| Formula | Space group | Method | Result |
|---|---|---|---|
| CoIrMnV | Pmmm | DFT-r2SCAN | quadrupole coupling size (Mn) 8.59 MHz; highest NQR line (Mn) 2.28 MHz |
| Br4HgInLi | C2/m | r²SCAN+rVV10 | quadrupole coupling size (Hg) 11.8 MHz; highest NQR line (Hg) 6.25 MHz |
| CrNiPt2 | I4/mmm | DFT-r2SCAN | quadrupole coupling size (Ni) 3.44 MHz; highest NQR line (Ni) 1.73 MHz; field gradient Vzz (Pt) 7.75 ×10²¹ V/m²; field gradient's asymmetry (Pt) 0.23 |
| Au2Ba2Bi3 | C2/m | r²SCAN+rVV10 | quadrupole coupling size (Au) 74.6 MHz; highest NQR line (Au) 37.4 MHz |
| GeHfHgO5 | C2/c | DFT-r2SCAN | quadrupole coupling size (Hf) 443 MHz; highest NQR line (Hf) 87.4 MHz |
| Ga6IrSr | P4/mmm | DFT-r2SCAN | quadrupole coupling size (Ir) 73.6 MHz; highest NQR line (Ir) 36.8 MHz |
| O4OsSr | Pbcm | DFT-r2SCAN | quadrupole coupling size (Os) 922 MHz; highest NQR line (Os) 498 MHz |
| Au2PdSn4 | C2/m | DFT-r2SCAN | quadrupole coupling size (Au) 156 MHz; highest NQR line (Au) 81.8 MHz |
| Cu2IrNpO8 | Cmmm | r²SCAN+U | quadrupole coupling size (Ir) 209 MHz; highest NQR line (Ir) 115 MHz |
| AuBa2O4Sc | P4/mmm | DFT-r2SCAN | quadrupole coupling size (Au) 705 MHz; highest NQR line (Au) 353 MHz |
| Ir2Mg9Sr | I41/amd | DFT-r2SCAN | quadrupole coupling size (Ir) 130 MHz; highest NQR line (Ir) 70.2 MHz |
| BIr2RhY | P4/mmm | DFT-r2SCAN | quadrupole coupling size (Ir) 293 MHz; highest NQR line (Ir) 149 MHz |
| NiIrGa2 | P4/mmm | DFT-r2SCAN | quadrupole coupling size (Ir) 76.7 MHz; highest NQR line (Ir) 38.3 MHz |
| IrLi2Si3 | P63/mmc | DFT-r2SCAN | quadrupole coupling size (Ir) 278 MHz; highest NQR line (Ir) 139 MHz; field gradient's asymmetry (Si) 0.16 |
| CaLa6Zn2 | C2/m | DFT-r2SCAN | quadrupole coupling size (Zn) 3.60 MHz; highest NQR line (Zn) 1.05 MHz |
| AuCu4Zn | P6/mmm | DFT-r2SCAN | quadrupole coupling size (Au) 105 MHz; highest NQR line (Au) 52.7 MHz |
| AuBiCa2 | P4/mmm | r²SCAN+rVV10 | quadrupole coupling size (Au) 227 MHz; highest NQR line (Au) 113 MHz |
| IrLaNSi | P4/nmm | DFT-r2SCAN | quadrupole coupling size (Ir) 238 MHz; highest NQR line (Ir) 119 MHz |
| HfHgI6Rb2 | R-3 | r²SCAN+rVV10 | quadrupole coupling size (Hg) 74.8 MHz; highest NQR line (Hg) 37.4 MHz |
| HgPbSr | P63mc | DFT-r2SCAN | quadrupole coupling size (Hg) 124 MHz; highest NQR line (Hg) 61.8 MHz |
| AuMgZn3 | P21/m | DFT-r2SCAN | quadrupole coupling size (Au) 245 MHz; highest NQR line (Au) 124 MHz |
| K2HgPdBr6 | P21/c | r²SCAN+rVV10 | quadrupole coupling size (Hg) 410 MHz; highest NQR line (Hg) 206 MHz |
| AuHfZn2 | P4/mmm | DFT-r2SCAN | quadrupole coupling size (Au) 99.4 MHz; highest NQR line (Au) 49.7 MHz |
| AlAu2Zr3 | Fd-3m | DFT-r2SCAN | quadrupole coupling size (Au) 176 MHz; highest NQR line (Au) 87.8 MHz |